r²SCAN gives an O atom (bonded to 3 In and 1 Zn; 3.78 Å from the defect) at interstitial H (charge +1; as a hydroxyl; nearest metals Zn at 2.4 Å, In at 2.6 Å, In at 2.7 Å, Ga at 2.9 Å and In at 3.4 Å) in amorphous InGaZnO4 of low density (5.53 g/cm³) (remark: such values missed their lab check; a learned potential made the glass; includes a lasting rearrangement of the glass) a quadrupole coupling C_Q of ¹⁷O of 2.11 MHz and a field-gradient asymmetry η of 0.63.
HSE06 on r2SCAN geometries gives an O atom (bonded to 2 In and 2 Zn; 2.94 Å from the defect) at an O vacancy holding one H (charge -1; as H on metal; the missing O was bonded to 3 In and 1 Ga; nearest metals Ga at 1.6 Å, In at 2.2 Å, In at 2.4 Å, In at 2.5 Å and Ga at 3.4 Å) in In-Ga-Zn oxide (amorphous, 2:1:2 metal atomic ratio) (remark: such values missed their lab check; a learned potential made the glass; the structure isn't a minimum in HSE06; it may ionize in a larger cell; metals trap two of the electrons, and in HSE06 such forms are almost never as stable as charge +1) a quadrupole coupling C_Q of ¹⁷O of -1.91 MHz.
LAK on r2SCAN geometries predicts that an O atom (bonded to 2 In and 2 Ga; to 2 In and 1 Ga without the defect; 3.99 Å from the defect) at an O vacancy holding two H (charge +2; as one H on metal and a hydroxyl; the missing O was bonded to 1 In and 2 Ga; nearest metals Ga at 1.8 Å, In at 2.1 Å, Ga at 2.2 Å, In at 3.3 Å and Ga at 3.6 Å) in a-In-Ga-O (cation ratio In:Ga = 1:2) (remark: such values missed their lab check; a learned potential made the glass; the structure isn't a minimum in HSE06) has a quadrupole coupling C_Q of ¹⁷O of 2.96 MHz.
LAK on r2SCAN geometries gives an O atom (bonded to 2 In and 2 Zn at 1.89 to 2.15 Å) in amorphous In-Ga-Zn oxide (In:Ga:Zn = 4:1:1) (defect-free, quenched sample 3) (remark: such values missed their lab check; a learned potential made the glass) a quadrupole coupling C_Q of ¹⁷O of 2.62 MHz.
HSE06 on r2SCAN geometries gives an O atom (bonded to 2 In, 1 Ga and 1 Zn; 3.89 Å from the defect) at an O vacancy holding two H (charge +2; as one H on metal and a hydroxyl; the missing O was bonded to 1 In, 1 Ga and 2 Zn; nearest metals In at 1.8 Å, Zn at 2.0 Å, Zn at 2.2 Å, Ga at 2.4 Å and Zn at 3.6 Å) in In-Ga-Zn oxide (amorphous, 2:1:1 metal atomic ratio) (remark: such values missed their lab check; a learned potential made the glass) a quadrupole coupling C_Q of ¹⁷O of 0.67 MHz.
LAK on r2SCAN geometries predicts that an O atom (bonded to 3 In; 1.69 Å from the defect) at interstitial H (charge +1; as a hydroxyl; nearest metals In at 2.5 Å, In at 2.5 Å, In at 3.0 Å, In at 3.0 Å and In at 3.0 Å) in In-Ga-Zn oxide (amorphous, 5:1:3 metal atomic ratio) (remark: such values missed their lab check; a learned potential made the glass) has a quadrupole coupling C_Q of ¹⁷O of 2.73 MHz.
HSE06 on r2SCAN geometries predicts that an O atom (bonded to 1 In and 2 Ga at 1.89 to 2.22 Å) in In-Ga-Zn oxide (amorphous, 1:4:1 metal atomic ratio) (defect-free, melt-quenched sample 2) (remark: such values missed their lab check; a learned potential made the glass) has a quadrupole coupling C_Q of ¹⁷O of 5.07 MHz.
LAK on r2SCAN geometries predicts that an O atom (bonded to 3 Ga at 1.89 to 1.94 Å) in a-Ga2O3 (defect-free, melt-quenched sample 1) (remark: such values missed their lab check; a learned potential made the glass) has a quadrupole coupling C_Q of ¹⁷O of 5.14 MHz.
HSE06 on r2SCAN geometries gives an O atom (bonded to 1 Ga and 3 Zn; 2.94 Å from the defect) at interstitial H (charge -1; as H on metal; nearest metals Zn at 1.7 Å, Zn at 1.8 Å, Zn at 2.6 Å, Zn at 3.3 Å and Zn at 3.3 Å) in amorphous Ga-Zn oxide (Ga:Zn = 1:5) (remark: such values missed their lab check; a learned potential made the glass; usually not the lowest form at this charge) a quadrupole coupling C_Q of ¹⁷O of -3.27 MHz.
r2SCAN with semicore states predicts that an O atom (bonded to 3 In and 1 Ga at 1.87 to 2.30 Å) in amorphous In-Ga oxide (In:Ga = 1:1) (defect-free, quenched sample 1) (remark: such values missed their lab check; a learned potential made the glass) has a quadrupole coupling C_Q of ¹⁷O of -1.80 MHz.
r²SCAN predicts that an O atom (bonded to 3 Zn; 3.93 Å from the defect) at interstitial H (charge -1; as H on metal; nearest metals Zn at 1.7 Å, Zn at 1.7 Å, In at 2.7 Å, In at 3.0 Å and Zn at 3.0 Å) in a-In-Zn-O (cation ratio In:Zn = 1:5) (remark: such values missed their lab check; a learned potential made the glass; usually not the lowest form at this charge) has a quadrupole coupling C_Q of ¹⁷O of 3.04 MHz and a field-gradient asymmetry η of 0.34.
r²SCAN predicts that an O atom (bonded to 3 In; 3.94 Å from the defect) at an O vacancy (charge +2; the missing O was bonded to 2 In and 2 Zn; nearest metals In at 2.0 Å, Zn at 2.3 Å, Zn at 2.3 Å, In at 3.0 Å and Zn at 3.4 Å) in In-Ga-Zn oxide (amorphous, 3:1:1 metal atomic ratio) (remark: such values missed their lab check; a learned potential made the glass; includes a lasting rearrangement of the glass) has a quadrupole coupling C_Q of ¹⁷O of 4.44 MHz and a field-gradient asymmetry η of 0.66.
HSE06 on r2SCAN geometries gives an O atom (bonded to 1 Ga and 3 Zn at 1.83 to 2.11 Å) in amorphous In-Ga-Zn oxide (In:Ga:Zn = 3:1:2) (defect-free, quenched sample 7) (remark: such values missed their lab check; a learned potential made the glass) a quadrupole coupling C_Q of ¹⁷O of 1.86 MHz.
r²SCAN predicts that an O atom (bonded to 1 In and 2 Ga; 3.67 Å from the defect) at interstitial H (charge -1; as a hydroxyl; nearest metals Ga at 2.3 Å, Ga at 2.4 Å, Ga at 2.5 Å, In at 2.5 Å and In at 2.8 Å) in In-Ga-Zn oxide (amorphous, 2:3:1 metal atomic ratio) (remark: such values missed their lab check; a learned potential made the glass; it may ionize in a larger cell; metals trap two of the electrons, and in HSE06 such forms are almost never as stable as charge +1) has a quadrupole coupling C_Q of ¹⁷O of 5.46 MHz and a field-gradient asymmetry η of 0.62.
HSE06 on r2SCAN geometries predicts that an O atom (bonded to 3 In and 1 Zn at 1.96 to 2.34 Å) in a-In-Zn-O (cation ratio In:Zn = 1:1) (defect-free, melt-quenched sample 4) (remark: such values missed their lab check; a learned potential made the glass) has a quadrupole coupling C_Q of ¹⁷O of 2.98 MHz.
r²SCAN gives an O atom (bonded to 3 In and 1 Zn; 3.05 Å from the defect) at an O vacancy holding one H (charge +1; as H on metal; the missing O was bonded to 2 In, 1 Ga and 1 Zn; nearest metals In at 2.1 Å, Zn at 2.2 Å, In at 2.2 Å, Ga at 2.4 Å and In at 3.6 Å) in In-Ga-Zn oxide (amorphous, 10:1:1 metal atomic ratio) (remark: such values missed their lab check; a learned potential made the glass) a quadrupole coupling C_Q of ¹⁷O of -1.68 MHz and a field-gradient asymmetry η of 0.77.
r²SCAN gives an O atom (bonded to 4 In; 3.02 Å from the defect) at an O vacancy (charge +2; the missing O was bonded to 4 In and 1 Zn; nearest metals Zn at 2.2 Å, In at 2.5 Å, In at 2.6 Å, In at 2.7 Å and In at 2.8 Å) in a-In-Zn-O (cation ratio In:Zn = 5:1) (remark: such values missed their lab check; a learned potential made the glass) a quadrupole coupling C_Q of ¹⁷O of -2.01 MHz and a field-gradient asymmetry η of 0.61.
HSE06 on r2SCAN geometries predicts that an O atom (bonded to 4 In; 2.90 Å from the defect) at interstitial H (charge +1; as a hydroxyl; nearest metals In at 2.5 Å, In at 2.6 Å, In at 2.7 Å, In at 2.8 Å and In at 3.0 Å) in a-In2O3 (remark: such values missed their lab check; a learned potential made the glass) has a quadrupole coupling C_Q of ¹⁷O of 2.39 MHz.
HSE06 on r2SCAN geometries gives an O atom (bonded to 3 Ga at 1.84 to 1.88 Å) (the higher in coupling of 2 such) in a-Ga-Zn-O (cation ratio Ga:Zn = 5:1) (defect-free, melt-quenched sample 1) (remark: such values missed their lab check; a learned potential made the glass) a quadrupole coupling C_Q of ¹⁷O of 6.50 MHz.
LAK on r2SCAN geometries predicts that an O atom (bonded to 1 In, 2 Ga and 1 Zn; 3.19 Å from the defect) at an O vacancy (charge +2; the missing O was bonded to 2 In and 1 Ga; nearest metals In at 2.2 Å, Ga at 2.5 Å, In at 2.5 Å, Zn at 3.4 Å and In at 3.9 Å) in In-Ga-Zn oxide (amorphous, 1:1:2 metal atomic ratio) (remark: such values missed their lab check; a learned potential made the glass; includes a lasting rearrangement of the glass) has a quadrupole coupling C_Q of ¹⁷O of 3.02 MHz.
r²SCAN predicts that an O atom (bonded to 1 In, 1 Ga and 1 Zn; 3.29 Å from the defect) at an O vacancy (charge 0; the missing O was bonded to 2 In, 1 Ga and 1 Zn; nearest metals Ga at 1.7 Å, In at 2.1 Å, In at 2.4 Å, Zn at 2.7 Å and Zn at 2.9 Å) in In-Ga-Zn oxide (amorphous, 2:1:3 metal atomic ratio) (remark: such values missed their lab check; a learned potential made the glass; it may ionize in a larger cell; the sign means little, as η is near 1) has a quadrupole coupling C_Q of ¹⁷O of -3.92 MHz and a field-gradient asymmetry η of 0.97.
HSE06 on r2SCAN geometries gives an O atom (bonded to 2 Ga and 1 Zn; 3.84 Å from the defect) at an O vacancy holding one H (charge -1; as H on metal; the missing O was bonded to 3 Ga; nearest metals Ga at 1.4 Å, In at 2.1 Å, Zn at 2.4 Å, Ga at 3.3 Å and Ga at 3.4 Å) in amorphous In-Ga-Zn oxide (In:Ga:Zn = 1:3:2) (remark: such values missed their lab check; a learned potential made the glass; metals trap two of the electrons, and in HSE06 such forms are almost never as stable as charge +1) a quadrupole coupling C_Q of ¹⁷O of 6.20 MHz.
HSE06 on r2SCAN geometries gives an O atom (bonded to 2 In and 2 Zn; 3.09 Å from the defect) at an O vacancy holding two H (charge +2; as one H on metal and a hydroxyl; the missing O was bonded to 2 In and 2 Zn; nearest metals In at 2.0 Å, Zn at 2.1 Å, In at 2.7 Å, Zn at 3.3 Å and Zn at 3.4 Å) in amorphous In-Zn oxide (In:Zn = 2:1) (remark: such values missed their lab check; a learned potential made the glass) a quadrupole coupling C_Q of ¹⁷O of -1.91 MHz.
LAK on r2SCAN geometries gives an O atom (bonded to 2 In and 1 Ga; 3.64 Å from the defect) at interstitial H (charge +1; as a hydroxyl; nearest metals Zn at 2.4 Å, In at 2.6 Å, In at 2.7 Å, Zn at 2.8 Å and Ga at 2.9 Å) in In-Ga-Zn oxide (amorphous, 2:2:1 metal atomic ratio) (remark: such values missed their lab check; a learned potential made the glass) a quadrupole coupling C_Q of ¹⁷O of 3.76 MHz.